DFT results

Within LAK on r2SCAN geometries, an O atom (bonded to 1 In, 1 Ga and 1 Zn at 1.81 to 2.20 Å) in amorphous InGaZnO4 of low density (5.24 g/cm³) (defect-free, quenched sample 1) (remark: such values missed their lab check; a learned potential made the glass) is found to have a ¹⁷O C_Q of 3.08 MHz.